First-principles data

Within r²SCAN, SnGe3STe2Se [P1] (remark: doubtful: the cell and its end members may not have kept one structure) is found to have an enthalpy of mixing ΔH_mix from the Pm end members SnGe3STe3 and SnGe3SSe3 of -3.202 meV/atom.